Calculations on a neutral Ta vacancy (11-fold site) in Ta5Ge3 (Fmmm) (32-atom cell) with PBE yield a mean radial displacement of the defect's first coordination shell (positive outward) of -0.052 angstrom and a displacement d$_{max}$ of the most displaced host atom of 0.334 angstrom.
With PBE, we obtain for the point defect As$_{\mathrm{Al}}$ (q = 0) in ordered K$_{2}$NaAlAs$_{1.5}$P$_{0.5}$ (P1) (supercell of 24 atoms) a mean radial displacement of the defect's first coordination shell (positive outward) of 0.123 angstrom and a displacement d$_{max}$ of the most displaced host atom of 0.153 angstrom.
Calculations on the point defect V$_{\mathrm{C}}$ (q = 0) (4-fold site) in Ga$_{4}$C (R$\bar{3}$m) (supercell of 30 atoms) with PBE yield a mean radial displacement of the defect's first coordination shell (positive outward) of 1.141 angstrom and a displacement d$_{max}$ of the most displaced host atom of 1.365 angstrom.
Calculations on a neutral W vacancy in WMoSe2Te2 (P-6m2) (24-atom cell) with rev-vdW-DF2 yield a mean radial displacement of the defect's first coordination shell (positive outward) of -0.102 angstrom and a displacement d$_{max}$ of the most displaced host atom of 0.296 angstrom.